formula, case, functional, remark, result
β-Si3N4(0001) with 6.0 NH2 and 6.0 NH per nm², "etch step (*N)2SiF2 + HCl(g) + NH3(g) → (*N)SiClF2 + *NH + NH3(g) (HCl breaking the Si-N back bond, with NH3 as the proton's relay; once the site has reacted with 1 HF; the site also has a dative bond to *NH2), 1.50 nm² cell", r²SCAN+rVV10, this method missed its lab check on barriers; a higher saddle may lie on the way; other bonds change too; the saddle covers only a later part of the step; the saddle covers only part of the step, "Ea,rev (from an intermediate) 1.93 eV"
Si(111) covered by 1 ML H (one per top Si atom), "etch step (*Si)GeBr3 + H(g) → *Si• + GeHBr3(g) (H• breaking the last Ge-Si back bond, from the Ge side), 1.15 nm² surface cell", HSE06-D3(BJ)//r²SCAN+rVV10 with a ωB97M-V cluster correction, r2SCAN+rVV10 missed its lab check on barriers; its electronic state is in doubt; semilocal DFT tends to lower or remove radicals' barriers, "barrier for the reverse step, starting from the adsorbed products 1.27 eV"